First-principles data

The reaction [C2H5O]* + RuCp2 → C5H5* + [C2H5O]Ru(C5H5) (RuCp2 = bis(cyclopentadienyl)ruthenium) at a full inhibitor layer of ethanol (bound by EtOH → C2H5O* + ½ H2; 6.7 per nm²), less one molecule per cell, on pristine TiN(100) (1.78 nm² supercell, gas pressure 10 Pa) was studied in transition-state theory on rev-vdW-DF2//r2SCAN+rVV10 (remark: not checked against measurements; a lower path may exist; from a constrained structure, not a true saddle; its electronic state is in doubt; with estimated vibrations), where its log10 of the rate constant of the reaction from the adsorbed state in s⁻¹ (250 °C) equals -32.9.
Within transition-state theory on optB88-vdW//r2SCAN+rVV10, the reaction MoO2Cl2 → MoO2Cl* + Cl* at a full inhibitor layer of ethanol (bound by EtOH → C2H5O* + H*; 5.1 per nm²) on bare C54-TiSi2(001) (1.57 nm² cell, gas at 10 Pa) (remark: not checked against measurements; from a constrained structure, not a true saddle; the slab has a lower form; the top may be a constrained point on the way into the layer; with estimated vibrations) is found to have a log10 of the rate constant of the reaction from the adsorbed state in s⁻¹ (400 °C) of 9.1.